First-principles data

Calculations on cubic CsNa2Bi (space group No. 225) with HSE06 hybrid DFT yield a me* of 0.05 mₑ.

With r2SCAN meta-GGA, we obtain for rhombohedral Ag4CuCl5 (space group No. 160) (+1.6% biaxial strain in the (0001) plane) a me* of 0.30 mₑ.